{"compound": "interstitial H near the interface of orthorhombic HfO2(100) on amorphous SiO2", "system": "0.7 Å into the amorphous SiO2 from interface 1, bonded to 1 O at charge +1, bonded to 1 Si at charge -1", "method": "HISS", "remark": "one site in one model; a metastable level in HSE06; the same calculation in HSE06 missed its lab check", "(0/-1) charge transition level above the VBM of orthorhombic HfO₂ [eV]": 1.60}